Relaxed structures from a DFT study of C on O's site next to Y on Hf's site in HfO2 (P21/c); on the O site with 3 Hf at a mean 2.08 Å

They can include metastable forms, forms that only their symmetry keeps from distorting, and reference structures, such as a clean host or a free molecule. Many lattices were held, and may come from another functional. Learned potentials proposed many of the starting structures, and made any amorphous part.

A supercell with the defect (1 C, 47 Hf, 95 O and 1 Y atoms, charge +2, net moment 1 μB), relaxed in HSE06:
144
Lattice="-4.2489 10.3633 -5.2169 4.2489 10.3633 5.2169 11.0918 -5.1816 -5.2374" pbc="T T T"
Hf 7.456 5.376 -8.891
O 6.079 6.548 -7.898
O 6.641 3.856 -7.726
O 6.635 9.037 -7.721
O 8.484 6.117 -7.196
O 8.495 11.232 -7.065
O 8.444 0.871 -7.041
O 3.342 6.004 -7.016
Hf 5.083 10.158 -6.756
Hf 5.037 4.946 -6.709
Hf 7.298 2.389 -6.313
Hf 2.231 7.535 -6.316
Hf 7.292 7.575 -6.304
O 9.022 3.527 -6.16
O 9.02 -1.723 -6.061
O -1.058 8.457 -6.137
O 3.934 8.622 -6.054
O 3.893 3.429 -5.996
O 9.006 8.661 -6.011
O 10.831 1.298 -5.382
O 5.746 11.621 -5.355
O 10.871 11.604 -5.352
O 5.731 1.267 -5.326
O 0.629 6.438 -5.31
O 5.739 6.427 -5.326
O 10.855 6.445 -5.349
O 0.758 11.608 -5.32
O 10.798 -3.932 -5.239
O 6.202 3.919 -5.112
O 1.172 9.098 -5.13
O 6.219 9.101 -5.113
C -1.691 11.184 -4.703
O 8.057 1.758 -4.457
O 8.071 6.862 -4.472
O 2.945 6.893 -4.427
O 2.982 12.099 -4.399
O 8.042 12.063 -4.447
Hf 9.782 2.829 -4.185
Hf -0.411 7.932 -4.224
Hf 9.729 13.135 -4.175
Hf 9.71 -2.337 -4.145
Hf 4.632 2.782 -4.116
Hf 4.663 7.969 -4.146
Hf 9.756 8.001 -4.144
Hf -0.324 13.215 -4.123
Hf 4.686 13.177 -4.146
O -1.502 10.008 -3.944
Hf 6.878 0.244 -3.724
Hf 11.973 0.216 -3.706
Hf 1.765 5.387 -3.69
Hf 6.876 5.384 -3.706
Hf 12.007 5.397 -3.701
Hf 1.795 10.6 -3.697
Hf 6.863 10.569 -3.696
Hf 11.963 10.595 -3.715
Hf 6.87 15.759 -3.716
O 8.584 -0.822 -3.44
O 3.468 4.294 -3.387
O 8.604 4.316 -3.443
O 3.468 9.476 -3.432
O 8.567 9.469 -3.392
O 3.516 14.704 -3.421
O 8.614 14.685 -3.428
O 10.424 1.353 -2.76
O 5.284 1.311 -2.704
O 0.201 6.542 -2.744
O 5.315 6.503 -2.728
O 10.443 6.525 -2.738
O 0.228 11.742 -2.698
O 5.306 11.686 -2.738
O 10.394 11.715 -2.73
O 5.307 16.877 -2.722
O 0.586 3.922 -2.585
O 0.51 9.057 -2.56
O 5.834 -1.358 -2.534
O 5.792 3.836 -2.5
O 10.915 3.853 -2.537
O 5.78 9.011 -2.512
O 10.893 9.049 -2.519
O 0.694 14.234 -2.495
O 5.809 14.193 -2.513
O 7.617 0.878 -1.831
O 2.482 6.026 -1.796
O 7.634 6.065 -1.823
O 12.755 6.058 -1.819
O 2.486 11.21 -1.802
O 7.602 11.234 -1.799
O 2.471 16.35 -1.75
Hf 9.353 4.976 -1.55
Hf 4.2 10.13 -1.563
Hf 4.37 -0.28 -1.488
Hf -0.937 5.004 -1.549
Hf 4.23 4.967 -1.525
Hf 9.327 10.157 -1.529
Hf -0.876 10.264 -1.516
Hf -0.895 15.317 -1.528
Hf 4.238 15.325 -1.543
Hf 6.491 2.393 -1.089
Hf 11.552 2.373 -1.123
Y 1.273 2.502 -1.094
Hf 6.451 7.543 -1.102
Hf 1.294 7.564 -1.114
Hf 11.545 7.567 -1.105
Hf 6.424 12.733 -1.086
Hf 1.353 12.759 -1.067
Hf 1.354 17.928 -1.094
O 2.562 0.624 -0.841
O 13.276 3.447 -0.843
O 8.199 3.469 -0.816
O 3.017 8.629 -0.826
O 8.124 8.686 -0.758
O 3.082 13.794 -0.82
O 3.173 3.423 -0.737
O 4.885 6.436 -0.119
O 9.962 6.458 -0.122
O 4.864 11.596 -0.15
O 5.44 3.939 0.141
O 10.502 3.939 0.083
O 0.167 3.992 0.142
O 0.244 9.137 0.085
O 5.317 9.084 0.066
O 10.458 9.123 0.091
O 0.233 14.281 0.109
O 5.365 14.287 0.085
O 0.215 19.459 0.099
O 2.054 6.881 0.776
O 12.257 6.932 0.799
O 7.168 6.956 0.834
O 2.081 12.091 0.812
O 7.125 12.08 0.903
O 2.021 17.423 0.89
Hf 3.754 7.945 1.063
Hf 8.895 8.014 1.089
Hf 3.794 13.184 1.069
Hf 5.937 10.483 1.393
Hf 6.043 5.417 1.541
O 2.564 4.184 1.812
O 2.638 9.489 1.807
O 2.581 14.712 1.752
O 7.702 9.593 1.897
O 4.435 6.514 2.488
O 4.563 11.626 2.47
O 4.965 9.024 2.709
Hf 3.365 10.138 3.689
